Simulation summary

Calculations on BiInSe₃ [R3m, rhombohedral] with rev-vdW-DF2 yield a calculated smallest direct bandgap minus fundamental bandgap of an isolated layer of 0.34 eV, a single-layer E_vac − E_VBM (E_vac − EF for a metal) of 6.11 eV, a vacuum potential step across an isolated monolayer of 0.35 eV, a calculated bandgap difference ΔEg (isolated layer minus bulk crystal) of 0.43 eV and a net sheet magnetisation of a free-standing layer of 0 μB per nm².
With r²SCAN+rVV10, we obtain for PtTe₂ [P3̄m1, trigonal] a calculated smallest direct bandgap minus fundamental bandgap of an isolated layer of 0.54 eV, a single-layer E_vac − E_VBM (E_vac − EF for a metal) of 4.91 eV, a vacuum potential step across an isolated monolayer of 0.00 eV, a calculated bandgap difference ΔEg (isolated layer minus bulk crystal) of 0.78 eV and a net sheet magnetisation of a free-standing layer of 0 μB per nm².